Simulation summary

According to PBEsol, rhombohedral Li2TaNbSe6 (space group No. 148) has a volumetric mass density of 6.022 g cm⁻³, a ⟨dNN⟩ of 2.555 Å, a lattice parameter a of 6.499 Å, a lattice parameter c of 17.22 Å and an average nearest-neighbor distance at the 3-coordinate Se site of 2.567 Å.

At the r2SCAN level, orthorhombic Cd2Zn2S3Te (space group No. 47) shows a volumetric mass density of 5.842 g cm⁻³, a ⟨dNN⟩ of 2.654 Å, a lattice parameter a of 3.863 Å, a lattice parameter b of 5.392 Å, a lattice parameter c of 7.907 Å and an average nearest-neighbor distance at the 6-coordinate Zn site of 2.742 Å.

At the PBE level, rhombohedral ZrGe2N4 (space group No. 160) shows a volumetric mass density of 5.964 g cm⁻³, a ⟨dNN⟩ of 1.996 Å, a lattice parameter a of 6.084 Å and an average distance from the Zr site to its first coordination shell of 2.123 Å.

According to PBE+D3(BJ), hexagonal HfReS2Se2 (space group No. 187) has a volumetric mass density of 7.896 g cm⁻³, a ⟨dNN⟩ of 2.531 Å, a lattice parameter a of 3.424 Å, a lattice parameter c of 12.15 Å and an average nearest-neighbor distance at the 6-coordinate Hf site of 2.635 Å.

According to PBEsol, NiRhCo (space group P3m1) (remark: doubtful) has a volumetric mass density of 10.47 g cm⁻³, a ⟨dNN⟩ of 2.470 Å, a lattice parameter a of 2.569 Å, a lattice parameter c of 6.122 Å and an average nearest-neighbor distance at the 12-coordinate Rh site of 2.569 Å.

At the PBE level, antifluorite Ag2Te shows a volumetric mass density of 7.457 g cm⁻³, a ⟨dNN⟩ of 2.917 Å, a lattice parameter a of 6.737 Å and an average nearest-neighbor distance at the 4-coordinate Ag site of 2.917 Å. When it is measured, the density is 8 g/cm³ (β, cubic, X-ray) and a = 6.57 Å (α, fcc, high-temperature phase, 423-1075 K).

According to PBEsol, cubic Sn8Ge7C (space group No. 216) has a volumetric mass density of 5.714 g cm⁻³, a ⟨dNN⟩ of 2.514 Å, a lattice parameter a of 11.96 Å and an average distance from the Sn site to its first coordination shell of 2.546 Å.

At the rev-vdW-DF2 level, orthorhombic PbCdTe2 (space group No. 31) shows a volumetric mass density of 7.010 g cm⁻³, a ⟨dNN⟩ of 2.898 Å, a lattice parameter a of 4.501 Å, a lattice parameter b of 4.674 Å, a lattice parameter c of 12.95 Å and an average nearest-neighbor distance at the 3-coordinate Te site of 2.984 Å.

According to PBE, hexagonal Hf3Sn3N8 (space group No. 174) (10 GPa) has a volumetric mass density of 7.725 g cm⁻³, a ⟨dNN⟩ of 2.009 Å and an average nearest-neighbor distance at the 4-coordinate Hf site of 2.041 Å.

According to r2SCAN, cubic Nb2Cd3Sb4 (space group No. 215) has a volumetric mass density of 6.378 g cm⁻³, a ⟨dNN⟩ of 2.748 Å, a lattice parameter a of 6.407 Å and an average nearest-neighbor distance at the 5-coordinate Sb site of 2.791 Å.

According to PBE, orthorhombic Ta5TiC6 (space group No. 65) has a volumetric mass density of 12.83 g cm⁻³, a ⟨dNN⟩ of 2.208 Å, a lattice parameter a of 4.458 Å, a lattice parameter b of 13.34 Å, a lattice parameter c of 4.459 Å and an average nearest-neighbor distance at the 6-coordinate Ti site of 2.222 Å.

At the PBE level, cubic ScN (+1% [001] uniaxial strain) shows a volumetric mass density of 4.256 g cm⁻³, a ⟨dNN⟩ of 2.248 Å, a shortest Sc nearest-neighbour distance of 2.248 Å, a longest Sc–X distance (X = first-shell neighbor) of 2.276 Å and an average Poisson strain of -0.206 %. Experiment gives unstrained ScN (cubic, Fm-3m) a density of 4.21 g/cm³ (theoretical density).